Computed values

Compound; Space group; System; Method; Remark; ⁶⁷Zn A-tensor principal value closest to zero [MHz]; ⁶⁷Zn principal hyperfine coupling constant (intermediate in magnitude) [MHz]; ⁶⁷Zn A-tensor principal value (largest by magnitude) [MHz]
wurtzite ZnO; P63mc; Ag on Zn's site next to a vacancy of O, charge 0, spin 1/2, about Cs symmetry, nucleus: Zn with 3 O at 1.93 to 1.94 Å, 2.79 Å from the atom with the most spin; HSE06 hybrid DFT; "this charge is never the stable one; the isotropic part lacks core polarization"; 41.8; 42.2; 60.0
wurtzite GaN; P63mc; manganese on the gallium site paired with zinc on the gallium site (Mn_{Ga}–Zn_{Ga}), charge -1, spin 2, about Cs symmetry, nucleus: Zn with 4 N at 2.02 to 2.09 Å, part of the defect, 3.11 Å from the atom with the most spin; HSE06 hybrid DFT; the isotropic part lacks core polarization; 2.23; 2.52; 2.70